Simulation summary

reactant-side complex in the gas-phase protolytic ligand exchange InF3 + (CH3)2NNH2 → In(CH3N(CH3)NH)F2 + HF, singlet; ωB97X-D3(BJ); In–F distance (bond broken in the reaction) 1.97 Å; MBO(In–F) for the bond broken during the reaction 0.76; H–N distance (bond broken in the reaction) 1.02 Å; MBO(H–N) for the bond broken during the reaction 0.97; In–N separation for the bond created by the reaction 2.24 Å; bond order (Mayer) of the In–N bond formed on going from reactants to products 0.44